At the r2SCAN level, Al5 Ge1 In6 P10 Sb2 (Cm, monoclinic) (near pair) (remark: doubtful: the reference from which the result counts may be unsound) shows a pair interaction energy (negative = attractive) of 0.115 eV.

At the PBEsol level, Hf-site W (WHf) in Ge2 Hf1 Nb1 Ni1 (C2/m, monoclinic) (substitution level 1/6) (remark: doubtful: the average over energy may be far from the value at the Fermi level itself, and can even change the other way) shows a density of states within about 0.4 eV of the Fermi energy of 0.490 states/eV per atom.